Calculated properties

Y6BiO12 (R-3) by LDA => density of states N(E) averaged over approximately EF ± 0.4 eV 0.578 states/eV per atom
HgPbTeSe (Pmm2) by GGA-PBEsol => density of states N(E) averaged over approximately EF ± 0.4 eV 0.192 states/eV per atom, mixing enthalpy with respect to P-4m2 HgPbSe2 and P-4m2 HgPbTe2 0.051 meV/atom
CrAu5 (Pmmm) by PBEsol+SOC => density of states N(E) averaged over approximately EF ± 0.4 eV 0.435 states/eV per atom, maximum local spin moment 3.572 μB, maximum absolute local orbital moment 0.027 μB
Sc3FeO (Pm-3m) by r²SCAN => density of states N(E) averaged over approximately EF ± 0.4 eV 0.830 states/eV per atom, degree of spin polarisation around EF 11.27 %, highest Γ-point phonon frequency of the simulation cell 453.1 1/cm, maximum local spin moment 2.877 μB
CTiV (P-3m1), 2/2 superlattice by HSE => density of states N(E) averaged over approximately EF ± 0.4 eV 0.466 states/eV per atom
TiNiPd2 (P4/mmm) by LDA => density of states N(E) averaged over approximately EF ± 0.4 eV 0.884 states/eV per atom
Hf3Fe2Ni (P4/mmm) by r2SCAN+rVV10 => density of states N(E) averaged over approximately EF ± 0.4 eV 0.685 states/eV per atom
YSc3Al4Si4 (Cm) by HSE => density of states N(E) averaged over approximately EF ± 0.4 eV 0.260 states/eV per atom